1. tetragonal YGe (001) surface in I4₁/amd, tetragonal, 10.6 Å thick layer: MVS calculated band-gap energy 0.0 eV [lab value: bulk YGe (Cmcm): band gap = 0 eV (metallic, no gap)]
2. orthorhombic ScRh₆Ga₅ (010) surface in Cmmm, orthorhombic, 6.4 Å thick layer: HISS calculated band-gap energy 0.0 eV
3. tetragonal Ir₂NiO₆ (001) surface in P4₂/mnm, tetragonal, 18.5 Å thick layer: DFT-HSE06 calculated band-gap energy 0.0 eV
4. monoclinic Sr₃Al₂Sn₄ (010) surface in C2/m, monoclinic, 4.5 Å thick layer: DFT-HSE06 calculated band-gap energy 0.2 eV
5. monoclinic Ga₂AlP₃ in C2, monoclinic: DFT (LDA) calculated band-gap energy 1.5 eV
6. monoclinic PtGaS in P2₁, monoclinic: DFT-r2SCAN calculated band-gap energy 0.4 eV
7. ScZrN2 in R-3m, (10-10) surface, 9.2 Å film: HISS calculated band-gap energy 0.0 eV
8. orthorhombic Sc₂Ru₃Al in Cmmm, orthorhombic: r²SCAN+SOC calculated band-gap energy 0.0 eV
9. orthorhombic Ga₅Ge (010) surface in Cmmm, orthorhombic, 17.9 Å thick layer: DFT-r2SCAN calculated band-gap energy 0.0 eV
10. Sc2AgCd in Pmma: DFT (LDA) calculated band-gap energy 0.0 eV
11. NpAu2Si2 in I4/mmm, (100) surface, 4.2 Å film: DFT (LDA) calculated band-gap energy 0.0 eV
12. Ag2MnCr2S6 in C2/m, (010) surface, 5.1 Å film: DFT-HSE06 calculated band-gap energy 1.0 eV
13. FeCo₂B, slab model of the (010) surface, approximately 10 Å thick, with Pd on the outermost Co sites: HSEsol calculated band-gap energy 0.0 eV
14. Ge₄C, slab model of the (112̄0) surface, parent-cubic {110} orientation, thickness of about 7 Å, with replacement of the outermost germanium by tin: DFT-HSE06 calculated band-gap energy 0.0 eV
15. tetragonal Zr₂Co₂Sn (100) surface in P4/mbm, tetragonal, 7.1 Å thick layer: HSEsol calculated band-gap energy 0.0 eV
16. hexagonal Zr₂N₂Se (101̄1) surface in P6₃/mmc, hexagonal, 6.1 Å thick layer: HISS calculated band-gap energy 2.1 eV
17. orthorhombic Cu₄Cd₂TiSnSe₄Te₄ in Amm2, orthorhombic: HSEsol calculated band-gap energy 0.9 eV
18. trigonal ScAl₂Si₂ in P3̄m1, trigonal: DFT-HSE06 calculated band-gap energy 0.0 eV
19. orthorhombic YZn₄Ga₂ in Cmmm, orthorhombic: r²SCAN-L calculated band-gap energy 0.0 eV
20. La3Cu in Pnma, (100) surface, 7.0 Å film: DFT-HSE06 calculated band-gap energy 0.0 eV
21. InSb3S6 in P21/m: r²SCAN+D3(BJ) calculated band-gap energy 0.7 eV
22. cubic CdPo (110) surface in F4̄3m, cubic, 11.8 Å thick layer: TASK calculated band-gap energy 1.4 eV
23. InRhO₃ perovskite (001) surface, 5.3 Å thick layer: DFT-HSE06 calculated band-gap energy 1.9 eV
24. orthorhombic Ba₂CdSb₂ (100) surface in Cmc2₁, orthorhombic, 4.9 Å thick layer: HSEsol calculated band-gap energy 1.6 eV